Computed values

- Hf2 N4 Ta1 Zr1 (P2/m): r²SCAN unscreened intraband plasma energy 7.82 eV, lowest bare plasma energy over all polarisations 6.78 eV, first (lowest) plasmon energy 3.78 eV, spectral width of the transmission window above the plasmon 0.00 eV, −Re(ε)/Im(ε) at a wavelength of 633 nm 3.5, fraction of incident sunlight absorbed by an opaque specimen 13 %
- Co1 K2 O4 Sn1 (I$\bar{4}$): r²SCAN+U mean combined spin moment of each Co atom and the polarization it induces 3 μB
- Ag5 Br2 P1 Te4 (Amm2): r²SCAN+rVV10 average volume of silver atoms by Bader partitioning 22.1 Å3, average volume of phosphorus atoms by Bader partitioning 20.4 Å3, average volume of tellurium atoms by Bader partitioning 33.6 Å3, average volume of bromine atoms by Bader partitioning 30.8 Å3
- ScMgNb (P4/nmm): r²SCAN formation energy per atom 0.00 eV per atom
- P2 Ra1 Tc2 (I4/mmm): r²SCAN interband part of Im ε(ω) at a photon energy of 0.5 eV 17, interband part of Im ε(ω) at a photon energy of 0.75 eV 16, interband part of Im ε(ω) at a photon energy of 1 eV 20, interband part of Im ε(ω) at a photon energy of 1.25 eV 18, interband part of Im ε(ω) at a photon energy of 1.5 eV 17, interband part of Im ε(ω) at a photon energy of 2 eV 12
- Ca1 Ce2 Rb3 S6 (C2/m): HSE06 calculated electronic band gap 0.32 eV
- As1 Mg1 Rb1 S3 (P2$_1$/m): r²SCAN+rVV10 mean atomic volume 26.3 Å^3/atom
- Ca3 Ge4 Ni2 (C2/m): r²SCAN C$_{abs}$/V of a small sphere in water (400–700 nm) 17 μm²/μm³, C$_{abs}$/V of a small sphere in water (700–1350 nm) 6.5 μm²/μm³
- Co7 Ir1 (Fm$\bar{3}$m): r²SCAN average volume of cobalt atoms by Bader partitioning 10.8 Å3, average volume of iridium atoms by Bader partitioning 16.7 Å3
- C1 O2 (R$\bar{3}$c): r²SCAN+rVV10 C 2p orbital occupancy per atom 1.7, DOS-weighted average of E − E$_{VBM}$ over occupied C 2p states -4.25 eV, O 2p orbital occupancy per atom 4.5, DOS-weighted average of E − E$_{VBM}$ over occupied O 2p states -2.77 eV
- Al1 In3 Te4 (Pmn2$_1$): r²SCAN+rVV10 average volume of indium atoms by Bader partitioning 27.1 Å3, average volume of aluminum atoms by Bader partitioning 9.3 Å3, average volume of tellurium atoms by Bader partitioning 42.8 Å3
- IrPt2Sb6 (P-31m): r²SCAN average Ir Bader charge -0.78 e, average Pt Bader charge -0.95 e, average Sb Bader charge 0.45 e
- Cu1 Ga5 Sc1 (P4/mmm): r²SCAN bulk modulus B 86 GPa
- Bi1 Sr1 (P4/mmm): r²SCAN+rVV10 average volume of strontium atoms by Bader partitioning 21.1 Å3, average volume of bismuth atoms by Bader partitioning 47.0 Å3
- Ir2 Ni1 Zn1 (C2/m): r²SCAN magnetic polarization J 0.28 T, spin polarization at the Fermi level -25 %
- K1 O6 Ta1 Te1 (P$\bar{3}$1c): r²SCAN electron effective mass m$_n$* (density of states) 2.3 m₀, effective density of states in the conduction band at 300 K 8.8e+19 per cm³, energy difference between the first and second conduction bands 0.00 eV, effective mass (holes) 8.2 m₀, hole density-of-states effective mass 11 m₀, effective DOS N$_v$ (T = 300 K) 9.6e+20 per cm³
- Nb1 Ni2 Te3 (P2$_1$/m): r²SCAN+rVV10 plasma frequency ω$_p$ 1.86 eV, Fermi velocity v$_F$ (rms) 2.78 ×10⁵ m/s, figure of merit ρ$_{0λ}$ 43.0 ×10⁻¹⁶ Ω m², smallest intraband plasma frequency 0.88 eV, max. plasma freq. 2.78 eV, resistivity × MFP along the best axis 20.4 ×10⁻¹⁶ Ω m²
- Ag1 C2 F6 O6 S2 (P$\bar{1}$): r²SCAN+rVV10 mean combined spin moment of each Ag atom and the polarization it induces 1 μB
- Al2 Au5 Zn2 (C2/m): r²SCAN DOS(E$_F$) (with SOC) 0.26 per eV per atom
- Ag2 Bi1 Mg3 (P4/mmm): r²SCAN unscreened intraband plasma energy 6.68 eV, lowest bare plasma energy over all polarisations 5.60 eV, first (lowest) plasmon energy 10.15 eV, −Re(ε)/Im(ε) at a wavelength of 633 nm 1.5, fraction of incident sunlight absorbed by an opaque specimen 18 %, visible light transmission (VLT) through a 10 nm film 22 %
- Rh1 Zr3 (Cmcm): r²SCAN C$_{44}$ 35.4 GPa, C$_{55}$ 49.8 GPa, C$_{66}$ 36.7 GPa
- ScRh2Si (Cmcm): r²SCAN mean atomic volume 14.9 Å^3/atom
- Ca3 Mn1 Ni1 O6 (R$\bar{3}$c): r²SCAN+U shifted to the HSE06 gap n(E ⊥ c) at 589 nm 2.11, refractive index along the c axis at 589 nm 2.20
- O9 Sb1 V3 (Cc): r²SCAN C$_{44}$ 14.7 GPa, C$_{55}$ 10.5 GPa, C$_{66}$ 13.2 GPa, C$_{15}$ -6.8 GPa, C$_{25}$ -0.3 GPa, C$_{35}$ -1.4 GPa
- B4 Cr1 Ta1 (P6/mmm): r²SCAN N_5d(E$_F$) of Ta in states/(eV·Ta atom) 0.33, N_3d(E$_F$) of Cr in states/(eV·Cr atom) 0.59, N_2p(E$_F$) of B in states/(eV·B atom) 0.060
- Ba2Pt3AuSi4 (P-4m2): r²SCAN interband part of Im ε(ω) at a photon energy of 0.5 eV 62, interband part of Im ε(ω) at a photon energy of 0.75 eV 43, interband part of Im ε(ω) at a photon energy of 1 eV 36, interband part of Im ε(ω) at a photon energy of 1.25 eV 21, interband part of Im ε(ω) at a photon energy of 1.5 eV 20, interband part of Im ε(ω) at a photon energy of 2 eV 13
- Cs2 O12 Ru1 Te3 (R$\bar{3}$m), 99Ru Mössbauer parameters: r²SCAN isomeric shift of ruthenium referred to Ru metal -0.23 mm/s, Ru quadrupole interaction eQV_zz -1.19 mm/s, V$_{zz}$ at the Ru nucleus -15.4 ×10²¹ V/m², asymmetry parameter of the electric field gradient at Ru 0.00
- Ag1 O6 Pb1 Se2 (C2/c): r²SCAN Ag 4d orbital occupancy per atom 9.4, DOS-weighted average of E − E$_{VBM}$ over occupied Ag 4d states -3.10 eV, Pb 6s orbital occupancy per atom 1.9, DOS-weighted average of E − E$_{VBM}$ over occupied Pb 6s states -5.58 eV, Pb 6p orbital occupancy per atom 0.9, DOS-weighted average of E − E$_{VBM}$ over occupied Pb 6p states -3.69 eV
- As1 Bi1 Hf2 (R3m): r²SCAN first-neighbor distance r(Hf–As) 2.64 Å, first-neighbor distance r(Hf–Bi) 3.00 Å
- NaVTe2 (C2/m): r²SCAN+rVV10 V 3d orbital occupancy per atom 3.8, barycentre of the filled part of the V 3d band referenced to the Fermi energy -1.46 eV, Te 5s orbital occupancy per atom 1.8, barycentre of the filled part of the Te 5s band referenced to the Fermi energy -10.97 eV, Te 5p orbital occupancy per atom 4.7, barycentre of the filled part of the Te 5p band referenced to the Fermi energy -2.59 eV
- Ga3 Y3 Zn1 (C2/m): r²SCAN N_4d(E$_F$) of Y in states/(eV·Y atom) 0.68, N_3d(E$_F$) of Zn in states/(eV·Zn atom) 0.013, N_4s(E$_F$) of Ga in states/(eV·Ga atom) 0.012, N_4p(E$_F$) of Ga in states/(eV·Ga atom) 0.23
- Pa1 Rb4 Se8 Y3 (R$\bar{3}$m): r²SCAN+rVV10 N_4d(E$_F$) of Y in states/(eV·Y atom) 0.73, N_6d(E$_F$) of Pa in states/(eV·Pa atom) 0.84, N_5f(E$_F$) of Pa in states/(eV·Pa atom) 2.42, N_4p(E$_F$) of Se in states/(eV·Se atom) 0.046